compound, space group, case, method, remark, result
RbScCuN2, P-4m2, -, DFT (PBEsol), -, density of electronic states g(E) within roughly 0.2 eV on either side of the Fermi level 0.609 states/eV per atom; electron spin polarization in an energy window around E_F 16.59 %; largest local magnetic moment (spin contribution) 0.160 Bohr magnetons
Pt3NiSi4, Pm, (010) in-plane biaxial strain of +2%, DFT-LDA, -, density of electronic states g(E) within roughly 0.2 eV on either side of the Fermi level 0.303 states/eV per atom
Hf2TiTaSi4, Pmmm, P = 12 GPa, PET-MAD-S 1.6 (machine-learned potential), -, volume 14.9 Å^3/atom
cubic CaZrO3, -, P = 3 GPa, rSCAN, -, calculated minimum direct band gap 4.210 eV
CTiO4, R-3m, P = 8 GPa, DFT-LDA, -, calculated band gap 1.85 eV
InAlN2, P3m1, uniaxially strained by -3% along [0001], DFT (PBEsol), doubtful, mean clamped-ion dielectric constant 6.116
Fe2Co3Ni3, P-4m2, (001) in-plane biaxial strain of -1%, PET-OMat-S (machine-learned potential), -, strain energy 1.318 meV/atom; average in-plane stress (tensile positive) -1.958 GPa
CdZnSSe, Pmm2, (001) in-plane biaxial strain of -0.8%, DFT (PBE), -, hole conductivity effective mass (directional harmonic mean) 0.238 m₀; strain energy 0.737 meV/atom; average in-plane stress (tensile positive) -0.488 GPa
In3PAsSb, Cm, -, PET-OMat-S (machine-learned potential), -, θ_D^el 230.1 K
NaZnP, P4/nmm, uniaxially strained by +1.5% along [001], PBE+D3, -, "strain energy 0.747 meV/atom; σ (uniaxial, tension positive) 1.065 GPa"
BaSrZrSnO6, F-43m, uniaxially strained by +3% along [001], HSE06@PBE, -, calculated band gap 5.94 eV
InGa3S4, P3m1, -, PET-OMat-S+D3(BJ) (machine-learned potential), without LO-TO splitting, ω_max(Γ) 343 cm⁻¹
Au3Bi, Fm-3m, -, r2SCAN meta-GGA, without LO-TO splitting, ω_max(Γ) 72 cm⁻¹
SnSi5C6, P3m1, "+2.25% (0001) biaxial strain, out-of-plane dimension fixed", DFT (PBE), -, m_e* 0.40 m₀
SnCdO2, Cm, -, PBE0@PBE, -, calculated minimum direct band gap 2.754 eV
ReRu, P-3m1, -, SevenNet-l3i5 (machine-learned potential), -, ΔH_f -0.02 eV atom⁻¹